Computed values

DFT (r2SCAN) run on MgTbNi [Cmcm] finished: magnetic moment = 2.1 μ_B/atom
DFT (PBEsol) run on ErCuPb [P63mc] finished: magnetic moment = 0.9 μ_B/atom
hybrid DFT (HSE06) run on Pt3Ni5(110) [P4/mmm], film thickness 5.6 Å finished: magnetic moment = 0.8 μ_B/atom
PBEsol+SOC run on Rh4Co [C2/m] finished: magnetic moment = 0.4 μ_B/atom
hybrid DFT (HSE06) run on NbFe2In(110) [Fm-3m], film thickness 4.3 Å finished: magnetic moment = 1.2 μ_B/atom
r²SCAN+D3(BJ) run on Cu3SnO4 [I4mm] finished: magnetic moment = 0.1 μ_B/atom
hybrid DFT (HSE06) run on Rh2Ni3(0001) [R-3m], film thickness 10.3 Å finished: magnetic moment = 0.8 μ_B/atom
rVV10 run on Ca2MnBr6 [C2/m] finished: magnetic moment = 0.6 μ_B/atom
vdW-DF2 run on CsMnInCl6 [P312], (11-20) surface, 9.8 Å film finished: magnetic moment = 0.6 μ_B/atom
BEEF-vdW run on Ir2CoZn [R3m] finished: magnetic moment = 0.6 μ_B/atom
HSEsol run on ScCoNiGe2 [I-4m2] finished: magnetic moment = 0.3 μ_B/atom
hybrid DFT (HSE06) run on HfTiAu2 [C2/m] finished: magnetic moment = 0.4 μ_B/atom